Simulation summary

Crystal & Symmetry & System & Method & Remark & Result \\
\hline
Al1 O6 Sb1 Zn2 & R3 & - & r²SCAN & - & volume 10.0 Å³/atom \\
Ge1 N1 Sr2 Zn1 & P$\bar{1}$ & neutral Zn vacancy, calculated in a cell of 30 atoms & HSE06 & - & density of states within about 0.4 eV of the Fermi level 0.104 states/eV per atom \\
C1 Mo5 N7 Nb3 & Pm & neutral Nb antisite on the Mo site (site 1 of 5), calculated in a cell of 32 atoms & HSE06 & - & density of states within about 0.4 eV of the Fermi level 0.222 states/eV per atom \\
O1 Sc3 & R$\bar{3}$c & - & TM & - & density of states within about 0.4 eV of the Fermi level 1.096 states/eV per atom \\
Al1 Ba2 O1 Sr1 & P4/mmm & - & r²SCAN-L & - & density of states within about 0.4 eV of the Fermi level 0.680 states/eV per atom \\
RbCo3O6 & C2/m & (010) surface, 8.4 Å film & HSE06 & - & ionization energy 7.18 eV \\
Al3 As2 In1 P2 & P1 & neutral P antisite on the Al site (site 3 of 3), relative to the pure elements, supercell of 32 atoms & LDA & doubtful: it includes the strain energy of another functional's geometry & formation energy 2.75 eV \\
Mo1 Se3 Te1 W1 & Pmm2 & neutral W vacancy (next to 4 Se and 2 Te), relative to the pure elements, supercell of 24 atoms & MACE-MPA-0 (machine-learned potential) & doubtful: it includes the strain energy of another functional's geometry & formation energy 2.00 eV \\
La2Rh & R-3m & - & PET-OMat-S (machine-learned potential) & - & formation energy -0.55 eV/atom \\
Al1 Pt5 Zn2(100) slab & Pbam & 5.4 Å slab & HSE06 & doubtful: it includes the strain energy of another functional's geometry & surface energy 1.90 J/m2 \\
As1 Pd1 Y1(11$\bar{2}$0) slab & P6$_3$mc & 8.6 Å slab & SevenNet-0 (machine-learned potential) & - & surface energy 1.05 J/m2 \\
Br5 Cs2 Nb1 S1 & I4mm & neutral Cs vacancy, relative to the pure elements, supercell of 36 atoms & GGA-PBEsol & - & formation energy 4.66 eV \\
Ca1 Mg5 Sc4 & P4/mmm & neutral Ca antisite on the Mg site (site 3 of 3), relative to the pure elements, supercell of 40 atoms & GGA-PBEsol & - & formation energy 1.00 eV \\
Sb1 Sc1 Sr1 & P4/nmm & - & MS-B86bl & - & density of states within about 0.4 eV of the Fermi level 0.985 states/eV per atom \\
hexagonal Laves phase YRu$_2$ & - & - & GGA-PBEsol & - & formation energy -0.28 eV/atom \\
Fe1 Hf2 N2 & I4/mmm & - & HSE06 & - & largest spin moment on one atom 2.028 μB \\
Al1 Cu1 Zr1 & P31m & neutral Zr vacancy, calculated in a cell of 27 atoms & HSE03+SOC & - & density of states within about 0.4 eV of the Fermi level 0.474 states/eV per atom \\
copper trifluoride (CuF$_3$) & P6$_3$22 & neutral O at an interstitial site, calculated in a cell of 24 atoms & LDA & doubtful: the cells may be in different spin or electronic states, so their differences needn't come from the stated change & net spin moment of the cell 0.000 μB \\
NbWTe4 & Cm & - & PET-MAD-S 1.6 (machine-learned potential) & doubtful: it includes the strain energy of another functional's geometry & formation energy -0.32 eV/atom \\
Ba2 Bi1 O6 Ta1 & R$\bar{3}$ & Te on the Bi site, substituted fraction x = 1/4 & r²SCAN & - & lattice constant a 6.129 Å; lattice constant c 14.68 Å; mean distance from the doped site to its 6 nearest neighbours 2.451 Å; change in volume per atom 1.201 % \\
Bi2 S1 Sb2 Te5 & - & atomically thin sheet & r²SCAN & - & lattice constant a 4.278 Å; lattice constant b 7.439 Å; height between the outermost atoms 7.477 Å \\
Hg3 Se2 Te2 Zn1 & R3m & - & HSE06 & doubtful: it includes the strain energy of another functional's geometry & formation energy -0.37 eV/atom \\
Mn2Fe2PdNi3 & P4/mmm & (110) surface, 9.3 Å film & r²SCAN & - & surface energy 1.97 J/m2 \\
Al5 Ni2 Ti1 & - & (100) surface slab, ca. 8 Å thick, in the ordered crystal's own setting, outermost Al sites occupied by Pt & r²SCAN & - & theoretical band gap 0.00 eV \\